r²SCAN gives TaW₇ (space group Pm3̄, #200) a mean density of states in a window of roughly ±0.4 eV centred on EF of 0.526 states/eV per atom.

HSE06 gives WRu₆Al₅(010) surface (space group Cmmm, #65) (12.7 Å slab) a mean density of states in a window of roughly ±0.2 eV centred on EF of 0.326 states/eV per atom.